AgCoFeV (No. 47) was studied in WC (remark: doubtful), where its near-Fermi-level density of states (DOS, window half-width ≈ 0.2 eV) equals 0.847 states/eV per atom, its Fermi velocity averaged over the Fermi surface equals 1.991 10⁵ m/s, its spin polarisation near the Fermi level equals -85.35 % and its largest atomic spin magnetic moment equals 1.758 Bohr magnetons.
Within TPSS, Zr3Pd5 (P4/mmm) is found to have a near-Fermi-level density of states (DOS, window half-width ≈ 0.2 eV) of 0.562 states/eV per atom.
VNi3 (P63/mmc) was studied in PBEsol, where its near-Fermi-level density of states (DOS, window half-width ≈ 0.2 eV) equals 0.865 states/eV per atom.
Ru5Ta2 (No. 166) was studied in HSE06, where its near-Fermi-level density of states (DOS, window half-width ≈ 0.2 eV) equals 0.927 states/eV per atom.